Computed values

Formula; System; Method; Remark; Result
bare Ru(0001) surface; band of the antisymmetric deformation of CH3 bonded to C (4 modes per cell) at the reacting site after the step ZnEt2 → ZnEt* + Et*, supercell cross-section 1.0 nm²; r2SCAN+rVV10; "not checked against measurements; the product may have lower forms"; infrared intensity (per cell, field normal to the surface) 2.1 km/mol
SiO2(101) (α-cristobalite, 4.9 single silanols/nm²); band of the O-H stretch of OH bonded to Hf and Si (one mode per cell) at the reacting site after the step O-Hf(OMe)3* → O-HfH(OMe)2* + H2C=O (earlier: Hf(OMe)4 monomer binds at O-H and loses OMe as MeOH), supercell cross-section 1.6 nm²; rev-vdW-DF2; "not checked against measurements; the product may have lower forms"; infrared intensity (per cell, field normal to the surface) 5.6 km/mol
amorphous InGaZnO4 with 6.9 OH/nm²; "band of the Si-O stretch of OH bonded to Si (mixed with the Si-O stretch of O bonded to Ga and Si; one mode per cell) at the reacting site after the step O-Si(SiCl3)Cl2* + H2O → O-Si(SiCl3)Cl(OH)* + HCl (earlier: Si2Cl6 binds at O-H and loses Cl as HCl; SiCl3 = trichlorosilyl), supercell cross-section 1.2 nm²"; rev-vdW-DF2; "not checked against measurements; one small patch, and a learned potential made the glass; the product may have lower forms"; infrared intensity (per cell, field normal to the surface) 0.2 km/mol
β-Si3N4(0001) with 6.0 NH2 and 6.0 NH per nm²; "band of the wag of NH2 bonded to Hf (mixed with the torsion of NH2 bonded to Hf; one mode per cell) at the reacting site after the step N-HfCl2(NH2)* + NH3 → N-HfCl(NH2)2* + HCl (earlier: HfCl4 binds at N-H and loses Cl as HCl, then NH3 replaces the grafted group's Cl with NH2, releasing HCl), 1.5 nm² cell"; GGA-PBEsol; "not checked against measurements; the product may have lower forms; less sure, as it couples to atoms that were held"; infrared intensity (per cell, field normal to the surface) 28 km/mol
adsorbate-free Si(001)-(2x1); band of the wag of SiH2 bonded to Cl and Ge (one mode per cell) at the reacting site after the step SiH3Cl(g) → SiH2Cl* + H* (at neighbouring atoms of two dimers in one row (bare Si and bare Ge)), supercell cross-section 2.4 nm²; rev-vdW-DF2; "not checked against measurements; the product may have lower forms"; infrared intensity (per cell, field normal to the surface) 96 km/mol
amorphous Si2N2O with 1.7 NH2/nm², 3.4 OH/nm² and 3.4 NH/nm²; band of the O-H stretch of OH bonded to Si (one mode per cell), supercell cross-section 1.2 nm²; r2SCAN+rVV10; "not checked against measurements; one small patch, and a learned potential made the glass"; infrared intensity (per cell, field normal to the surface) 3.6 km/mol
p(2×2) buckled-dimer reconstruction of clean Ge(100); "band of the rock of CH3 bonded to N (the highest in wavenumber of 4 such; one mode per cell) at the reacting site after the step SiMe3(NMe2) → SiMe3* + NMe2*, supercell cross-section 1.3 nm²"; GGA-PBEsol; "not checked against measurements; the product may have lower forms; rough, from few k-points"; infrared intensity (per cell, summed over both in-plane directions) 18 km/mol
hydroxylated α-Al2O3(0001) with a bridging OH density of 15.3 nm⁻²; "band of the wag of CH2 bonded to two C (mixed with the bend of CH bonded to two C and Ru; C-C stretch of CH bonded to two C and Ru; one mode per cell) at the reacting site after the step O-H* + Ru(EtCp)2 → O-Ru(EtCp)* + EtCpH, supercell cross-section 1.4 nm²"; rev-vdW-DF2; "not checked against measurements; the product may have lower forms"; infrared intensity (per cell, field normal to the surface) 3.4 km/mol
monoclinic HfO2(001) after amination, bearing bridging NH2 at 3.8 nm⁻² and bridging OH at 3.8 nm⁻²; "band of the antisymmetric Hf-O stretch of OH bonded to two Hf (mixed with the antisymmetric Hf-N stretch of NH bonded to three Hf; one mode per cell) at the reacting site after the step N-H* + HfCl4 → N-HfCl3* + HCl, supercell cross-section 1.1 nm²"; rev-vdW-DF2; "not checked against measurements; the product may have lower forms; less sure, as it couples to atoms that were held"; infrared intensity (per cell, field normal to the surface) 3.0 km/mol
bare Mo(110) surface; "band of the rock of CH3 bonded to N (the 2nd highest in wavenumber of 4 such; one mode per cell) at the reacting site before the step NMe2* → MeN=CH2* + H* (earlier: NMe2 is adsorbed alone), supercell cross-section 1.1 nm²"; r2SCAN+rVV10; not checked against measurements; infrared intensity (per cell, field normal to the surface) 0.0 km/mol